Calculated properties

PtCo2Cr (#123) by r2SCAN+SOC -> magnetic anisotropy constant 7.81 MJ/m³, magnetic anisotropy energy 0.82 meV per magnetic atom
ordered WSe0.5S1.5 (#6) by r2SCAN+SOC -> valence spin splitting 0.00 meV, conduction spin splitting 170 meV